tetragonal CrGa3Ti4 in I4/mmm | DFT-PBEsol | formation enthalpy: -0.4 eV atom⁻¹
monoclinic CdTe6Zn5 in Cm | PET-MAD-S 1.6 (machine-learned potential) | formation enthalpy: -0.6 eV atom⁻¹
tetragonal CoFeSi2Sr in I-4m2 | DFT-r2SCAN | formation enthalpy: -0.3 eV atom⁻¹
cubic Al4CoRu7Ta4 in P-43m | DFT-r2SCAN | formation enthalpy: -0.8 eV atom⁻¹
tetragonal In3La5 in I4/mcm | vdW-DF-C09 (remark: doubtful: it includes the strain energy of another functional's geometry) | formation enthalpy: -0.4 eV atom⁻¹
CoPdSi in P4/nmm | DFT-r2SCAN | formation enthalpy: -0.5 eV atom⁻¹
Ba4SnS5 in I4/m | DFT (LDA) | formation enthalpy: -1.9 eV atom⁻¹
monoclinic bismuth orthovanadate in C2 | MS2 (remark: doubtful: it includes the strain energy of another functional's geometry) | formation enthalpy: -2.0 eV atom⁻¹
In4S2Se3Te in Pm | SG4 (remark: doubtful: it includes the strain energy of another functional's geometry) | formation enthalpy: -0.4 eV atom⁻¹
monoclinic C3HfNV2Zr in P2/m | OFR2 (remark: doubtful: it includes the strain energy of another functional's geometry) | formation enthalpy: -1.0 eV atom⁻¹
orthorhombic CoFeSi in Pnma | DFT-HSE06 | formation enthalpy: -0.3 eV atom⁻¹
WIr5Al4 in P4/mmm | SG4 (remark: doubtful: it includes the strain energy of another functional's geometry) | formation enthalpy: -0.8 eV atom⁻¹
Pd4CuNiIn6 in I4/mmm | MACE-MPA-0 (machine-learned potential) | formation enthalpy: -0.3 eV atom⁻¹
tetragonal SbScSe in P4/nmm | r²SCAN+rVV10 | formation enthalpy: -1.3 eV atom⁻¹
tetragonal AlMo2Ti3 in P4/mmm | PET-OMat-S (machine-learned potential) | formation enthalpy: -0.2 eV atom⁻¹
tetragonal CuNiPd in I4mm | MACE-MPA-0 (machine-learned potential) | formation enthalpy: 0.0 eV atom⁻¹
triclinic AuNi8PdSn2 in P-1 | DFT-r2SCAN | formation enthalpy: 0.0 eV atom⁻¹
orthorhombic Cs2PdTe2 in Pbam | vdW-DF3-opt1 | formation enthalpy: -0.9 eV atom⁻¹
orthorhombic Cu2GeO6Sn in Pmm2 | TM (remark: doubtful: it includes the strain energy of another functional's geometry) | formation enthalpy: -1.1 eV atom⁻¹
cubic Cu2PbSn3 in Pn-3m | DFT-PBEsol | formation enthalpy: 0.1 eV atom⁻¹
V3Mo2Pd in P4/mmm | SOGGA (remark: doubtful: it includes the strain energy of another functional's geometry) | formation enthalpy: -0.1 eV atom⁻¹
orthorhombic GeLa2SiZn6 in Amm2 | WC | formation enthalpy: -0.5 eV atom⁻¹
Ca2LaIr in Pnma | DFT-HSE06 (remark: doubtful: it includes the strain energy of another functional's geometry) | formation enthalpy: -0.4 eV atom⁻¹
K2SiH6 in P-3m1 | PET-OMAD-S (machine-learned potential) | formation enthalpy: -0.2 eV atom⁻¹